| Compound | Case | Theory | Remark | Initial-state oxygen 1s core-electron binding energy minus its mean value in the film without defects [eV] | Initial-state ΔBE(O 1s) vs. the same atom without the defect [eV] |
|---|---|---|---|---|---|
| amorphous InGaZnO4 | O atom (bonded to 3 In and 1 Ga; 3.05 Å from the defect) at an O vacancy holding one H (charge -1; as H on metal; the missing O was bonded to 1 In and 3 Zn; nearest metals In at 1.4 Å, Zn at 2.2 Å, Zn at 2.4 Å, Zn at 3.0 Å and In at 3.2 Å) | r²SCAN | not checked against measurements; a learned potential made the glass; metals trap two of the electrons, and in HSE06 such forms are almost never as stable as charge +1; includes a lasting rearrangement of the glass; without the cell's charged background, about 0.2 eV higher per unit of positive charge; with the core hole its sign may differ | -0.22 | -0.01 |